DFT results

formula	case	method	remark	O–O bond length [Å]	highest harmonic vibrational frequency of the defect atoms (host fixed) [1/cm]	Bader charge averaged over those O atoms [e]
molecular O$_{2}$ interstitial defect in a-InGaZnO$_{4}$ cooled at a rate of 270 K ps⁻¹	charge 0, as a triplet O2 molecule, with O bonded to no metal, and O bonded to In at 2.59 Å	DFT-r2SCAN	a learned potential made the glass	1.210	1529	-0.07